With r2SCAN meta-GGA, we obtain for TiSi2 (P6222) (C40 structure, in tension along [0001], other stresses relaxed) (remark: not checked against measurements; approximate; only a few wavevectors were tested) an ideal strength (true stress, limited by phonon instability) of 30.4 GPa and a tensile engineering strain at first instability of 11.5 %. Calculations on an O atom (bonded to C; O-C 1.18 Å; one of 2 alike) of intact adsorbed dicobalt hexacarbonyl tert-butylacetylene on clean RuAl(110) (coverage 1.00 per nm²) with RPBE ΔSCF on r2SCAN+rVV10 geometries (remark: its lab check passed, but had no case like this; partly dissociated, with a bond stretched by over 18%; at best metastable, as a reacted form is lower) yield an O 1s BE (vs. EF, one-point calibration to experiment) of 530.76 eV. Calculations on C on B's site next to Mg on B's site in BN (F-43m) (charge -1, spin 1/2, about C1 symmetry, nucleus: B with 4 N at 1.50 to 1.58 Å, 2.36 Å from the atom with the most spin) with HSE06 hybrid DFT (remark: this charge is never the stable one) yield a ¹¹B nuclear quadrupole coupling eQV_zz/h of -0.42 MHz, a η of 0.59, a Voronoi spin population of the atom of 0.022 electrons, a PAW-sphere s spin population of the atom of 0.005 electrons and a p contribution to the site's PAW-sphere spin magnetisation of 0.012 electrons. With ωB97M(2) with measured sublimation enthalpies, we obtain for the reaction Cu(hfac)(cod)(g) + 8 O3(g) + 5/2 H2(g) → Cu(s) + cod(g) + 5 CO2(g) + 8 O2(g) + 6 HF(g) (cod: 1,5-cyclooctadiene, hfac: hexafluoroacetylacetonate) (remark: the same calculation in ωB97M-V missed its lab check) a heat of reaction at 298 K (ΔH) of -34.76 eV. With r2SCAN+rVV10, we obtain for gold (111) surface, bare before adsorption, with 13.7 × 10¹⁴ F atoms/cm² adsorbed (0.87 nm² cell) (remark: a rebuilt layer, which a real surface needn't reach; this method missed its lab check on level shifts) an electronic work function of 7.25 eV and a change in surface work function compared with the surface before modification of 1.98 eV. Calculations on a defect-free O site near the interface of HfO2 on the Si(001) substrate (0.1 Å into the amorphous HfO2 from interface 2, the lower (001) face of Si against HfO2, total charge +1, reaction: H in a bond of the channel → H on the interface's O) with HISS + transition-state theory with a kT/h prefactor (remark: one path at one site in one model; an end point may not be fully relaxed; more than one step, with one saddle converged; not checked against measurements) yield a base-10 logarithm of the zero-point-corrected forward rate in s⁻¹ at 125 °C of -6.3 and a base-10 logarithm of the zero-point-corrected forward rate in s⁻¹ at 400 °C of 1.8. Calculations on the reaction NiCp2* → Ni(cyclo[CCHCHCHCH])(Cp)* + H* on Ni/Si-terminated NiSi(111) precovered with 3.9 I per nm² (1.54 nm² cell) with RPBE//rev-vdW-DF2 (remark: any barrier to entering the layer is left out) yield a transition-state energy relative to the gas-phase reactant of 1.38 eV. Calculations on vacancy-mediated Ti diffusion in hexagonal NbB2 (P6/mmm) (on Nb's site, paired with a vacancy of Nb) with PBEsol on r2SCAN geometries (remark: not checked against measurements) yield a solute–vacancy binding energy (positive = attractive) of 0.00 eV. With r2SCAN meta-GGA, we obtain for an O atom (neighbours Ga at 1.82 Å (which has 4 O), Zn at 1.91 Å (4 O), In at 2.17 Å (5 O); 2.77 Å from the defect) at interstitial H (charge -1; as H on metal; nearest metals In at 1.8 Å, Zn at 1.9 Å, Zn at 2.5 Å, Zn at 3.0 Å and Zn at 3.0 Å) in amorphous In-Ga-Zn-O (In:Ga:Zn = 1:3:6) (remark: not checked against measurements; a learned potential made the glass; usually not the lowest form at this charge; without the cell's charged background, about 0.2 eV higher per unit of positive charge; with the core hole its sign may differ) an initial-state chemical shift of the O 1s binding energy from its mean in the defect-free film of -0.43 eV and an initial-state contribution to the O 1s binding energy shift, referenced to the same atom with no defect present of -0.38 eV. Calculations on an O atom (neighbours Ga at 1.81 Å (which has 4 O), Ga at 1.89 Å (6 O), In at 2.03 Å (5 O); 2.52 Å from the defect) at an O vacancy (charge 0; the missing O was bonded to 2 In and 2 Ga; nearest metals Ga at 1.8 Å, In at 1.8 Å, Ga at 2.2 Å, In at 2.8 Å and Ga at 3.5 Å) in indium gallium oxide (amorphous, 1 In per 2 Ga) (1 eV broadening, energy scale calibrated to ZnO's measured peak) with LAK with a full core hole on r2SCAN geometries (remark: such values missed their lab check; a learned potential made the glass; includes a lasting rearrangement of the glass) yield a rising-edge energy at 0.25 Mb in the O K-edge absorption spectrum of 532.03 eV, a centre of gravity of the oxygen K-edge X-ray absorption spectrum over 528–548 eV of 539.17 eV, a photon energy of the 1st of 2 absorption maxima at the oxygen K edge of 534.4 eV and an energy position of oxygen K-edge XANES peak 2 of 2 of 538.8 eV. With HSE06 on r2SCAN geometries, we obtain for an O atom (bonded to 3 Ga; 2.81 Å from the defect) at an O vacancy with one H 2.2 Å away (charge -1; as H on metal; the missing O was bonded to 2 Ga and 1 Zn; the metals nearest to the vacant site are Ga at 1.4 Å, Ga at 1.6 Å, Zn at 2.4 Å, Ga at 2.7 Å and Zn at 3.1 Å) in gallium zinc oxide (amorphous, 5 Ga per 1 Zn) (remark: such values missed their lab check; a learned potential made the glass; metals trap two of the electrons) a ¹⁷O quadrupolar coupling constant C_Q of 5.47 MHz. With DD-PBE0 on HSE06 geometries, we obtain for Ge on Si's site next to Hf on Si's site in alpha-quartz SiO2 (P3221) (charge -1, spin 1/2, about C1 symmetry, nucleus: O with 1 Ge at 1.79 Å and 1 Hf at 1.92 Å, 1.79 Å from the atom with the most spin) (remark: a lower, rearranged state exists) a ¹⁷O isotropic hyperfine coupling constant of -11.0 MHz, a ¹⁷O anisotropic HFCC A_aniso (A∥ = A_iso + 2A_aniso) of -4.38 MHz, a CQ(¹⁷O) of -3.84 MHz and a Voronoi spin population of the atom of 0.023 electrons.